When tetragonal Y3PtNi2 (space group P4/mmm, #123) is calculated with HSE06, the N(E) within ~0.2 eV of EF is 0.512 states/eV per atom, the Voigt–Reuss–Hill shear modulus is 39.43 GPa, the Young's modulus (Voigt–Reuss–Hill average) is 103.8 GPa, the elastic stiffness c11 is 164.4 GPa, the elastic stiffness c12 is 57.65 GPa and the elastic stiffness c13 is 59.46 GPa. We ran PBEsol on rhombohedral AuGeP (space group R3m, #160) and found that its N(E) within ~0.2 eV of EF is 0.379 states/eV per atom and its average vF is 9.674 10⁵ m/s. We ran HSE06 on antiperovskite Co3InN and found that its N(E) within ~0.2 eV of EF is 0.149 states/eV per atom, its DOS spin polarization near EF is -26.26 % and its highest spin magnetic moment among all atomic sites is 1.146 Bohr magnetons. When tetragonal SrRhGa (space group P4/nmm, #129) (+1.5% isotropic strain within the (001) plane) is calculated with PBEsol, the N(E) within ~0.2 eV of EF is 0.285 states/eV per atom, the E(ε) − E(0) is 3.972 meV per atom and the average in-plane stress (tensile positive) is 1.860 GPa.